First-principles data

Formula	Symmetry	Case	Theory	Remark	Result
gaseous SiCl3N(C(CH3)(NCH3))(CH3)	-	10 Pa diluted in 100 Pa N2	unimolecular rate theory on PBE0-D3(BJ)	the same calculation in ωB97M-V missed its lab check on main-group rates; faster routes may be missing	log₁₀ of the overall single-step unimolecular decomposition rate (s⁻¹) at 100 °C -22.5; log₁₀ of the overall single-step unimolecular decomposition rate (s⁻¹) at 200 °C -15.0; log₁₀ of the overall single-step unimolecular decomposition rate (s⁻¹) at 300 °C -10.2; log₁₀ of the overall single-step unimolecular decomposition rate (s⁻¹) at 400 °C -6.7; temperature at which the overall one-step unimolecular dissociation rate reaches 0.01 s⁻¹ 575 °C
gas-phase reaction V(OtBu)4 → V(OH)(OtBu)3 + Me2C=CH2	-	-	ωB97M(2)//PBE0-D3(BJ)	not checked against measurements	ΔH_rxn at 298 K 86.2 kJ mol⁻¹
t-phase ZrO2 (P42/nmc) with 9.38% Ni (cation-site basis) and 4.69% compensating O vacancies (O-site basis)	-	no applied stress, one SQS realization with cell contents Zr29Ni3O61	DFT-LDA	not checked against measurements; the gap is narrow, which makes responses unsure	ε∞ (mean) 5.73
decomposition of adsorbed Al(N(CH3)2)2Cl to adsorbed Al(N(CH3)2)2 and adsorbed Cl on Al3Sc(111) terminated by both Al and Sc	-	-	rev-vdW-DF2	this method missed its lab check	activation energy from the adsorbed reactant 0.46 eV; apparent activation barrier, referenced to the gas-phase reactant -1.67 eV
hydroxylated anatase TiO2(001), with 4.7 terminal OH per nm²	-	etch step *Ti + *OH + HF(g) + NH3(g) → *Ti-F + H2O(g) + NH3(g) (HF turning OH into H2O, with NH3 as the proton's relay), surface unit cell of 1.28 nm²	r²SCAN+rVV10	the saddle covers only a later part of the step	ZPE(TS) − ZPE(IS), with IS the start of the reaction path -0.08 eV; ZPE correction to ETS (referenced to separated reactants) 0.13 eV
bare Ge(001)-(2×1) surface, biaxial strain −1.5%	-	reaction GeH4(g) → GeH3* + H* (dissociative adsorption) at the two atoms of one dimer (bare Ge and bare Ge), surface cell area 2.48 nm²	transition-state theory on r²SCAN+rVV10	this method missed its lab check on barriers	log10 r (r in s⁻¹ per free site), from the gas phase at 1 Torr and 300 °C 0.5; log10 r (r in s⁻¹ per free site), from the gas phase at 1 Torr and 400 °C 0.9; log10 r (r in s⁻¹ per free site), from the gas phase at 1 Torr and 500 °C 1.2; log₁₀ of the first-order rate constant for reaction from the adsorbed state, in s⁻¹, at 300 °C 6.9; log₁₀ of the first-order rate constant for reaction from the adsorbed state, in s⁻¹, at 400 °C 7.7; log₁₀ of the first-order rate constant for reaction from the adsorbed state, in s⁻¹, at 500 °C 8.3
reaction chd* → cyclo[CH2CHCHCHCHCH]* + H* on Al-terminated RuAl(100)	-	chd: 1,3-cyclohexadiene	harmonic transition-state theory on rev-vdW-DF2	this method missed its lab check on barriers; the program warned about an electronic state	base-10 logarithm of the forward reaction rate constant in s⁻¹ at 200 °C 3.0; base-10 logarithm of the forward reaction rate constant in s⁻¹ at 300 °C 4.9; base-10 logarithm of the forward reaction rate constant in s⁻¹ at 400 °C 6.2; 300 °C reverse rate constant per site at unit coverages, log10(k/s⁻¹) 4.8; common logarithm of the reaction probability per molecule striking the surface from the gas at 300 °C 0.0
clean Ru(0001)	-	surface Ru atom (bonded to 9 Ru, and to N and Ta of the adsorbate; 0.2 Å above the adsorbate-free surface's top heavy atom) beside intact adsorbed Ta(NMe2)5, adsorbate coverage of 0.99 per nm²	RPBE ΔSCF on r²SCAN+rVV10 geometries	its lab check passed, but had no case like this; at best metastable, as a reacted form is lower	EB(Ru 3d5/2) (EF = 0, calibrated to one experimental line) 279.79 eV; ΔEB(Ru 3d5/2) relative to the substrate line -0.21 eV
monoclinic HfO2	P21/c	interstitial C, charge +1, spin 1/2, about C1 symmetry, nucleus: O with 1 C at 1.41 Å and 3 Hf at 2.16 to 2.32 Å, 1.41 Å from the atom with the most spin	HSE	-	¹⁷O principal hyperfine coupling constant (smallest in magnitude) 0.51 MHz; ¹⁷O principal hyperfine coupling constant (middle by magnitude) 2.40 MHz; ¹⁷O principal hyperfine coupling constant (largest in magnitude) -43.7 MHz; core-polarization contribution to the ¹⁷O isotropic hyperfine coupling constant 10.5 MHz
amorphous SiO2 with 4.1 OH per nm²	-	full inhibitor layer of pyridine (bound by pyridine → pyridine*), 1.45 nm² cell, 2.1 molecules per nm²	transition-state theory on optB88-vdW//r²SCAN+rVV10	r2SCAN+rVV10 missed its lab check on layers' densities and losses; one more molecule would fit; one patch of a glass that a learned potential made; the slab has a lower form; this layer may not form	log10 of the molecular desorption rate constant in s⁻¹ at 150 °C 6.8; log10 of the molecular desorption rate constant in s⁻¹ at 250 °C 8.7; log10 of the molecular desorption rate constant in s⁻¹ at 350 °C 10.0; log10 of the molecular desorption rate constant in s⁻¹ at 450 °C 10.9
the gas-phase ligand exchange WCl5 + SiH3N(CH3)2 → W(N(CH3)2)Cl4 + SiH3Cl	-	-	PW6B95-D3(BJ)//ωB97X-D3(BJ)	not checked against measurements; strong spin-orbit coupling is left out	activation enthalpy at 298 K relative to the separated reactants on the doublet surface -10.3 kJ mol⁻¹
an O vacancy near the interface of HfO2/SiO2 on Si(001)	-	1.6 Å into the amorphous HfO2 from interface 2, the first interface of SiO2 with HfO2, at a site bonded to 3 Hf, Fermi level at the VBM of Si, against O2 molecules	r²SCAN	one site in one model; the defect moves or rebonds away from this site; not checked against measurements	E^f (q = 0) 5.71 eV
Si(001)-(2×1):H surface (termination intact outside the sites involved)	-	band of the bend of SiH bonded to two Si (the higher in wavenumber of 2 such; one mode per cell) at the reacting site after the step Cl* + H* → HCl(g) (with both atoms from the first of two neighbouring top atoms that aren't dimerised (SiH-Cl and SiH-H); each site atom also has an outer H), 2.4 nm² supercell	GGA-PBEsol	not checked against measurements; the product may have lower forms; rough, from few k-points	IIR per cell (in-plane, x + y) 740 km/mol
CoSi2	Fm-3m	Ag diffusion by exchange with a vacancy, substitutional on the Si site, paired with V_Si	RPBE on r²SCAN geometries	the same calculation in r2SCAN missed its lab check; a structure wasn't relaxed in its final electronic state; an upper bound	Q at fixed vacancy concentration 0.65 eV
Cu2O(100) with a bridging OH density of 5.6 nm⁻², as a model of the native oxide on Cu	-	bis(cyclopentadienyl)cobalt adsorbed, 1.43 nm² supercell, gas pressure 10 Pa	transition-state theory on optB88-vdW//r²SCAN+rVV10	not checked against measurements	lg θeq for molecular adsorption at 250 °C, with no reactions considered -5.9
ordered Sc0.125Al0.875N	Cm	point defect Ru_Sc, ordered phase of the alloy	HSE	a charge may not be stable	max. stable charge state q 3 e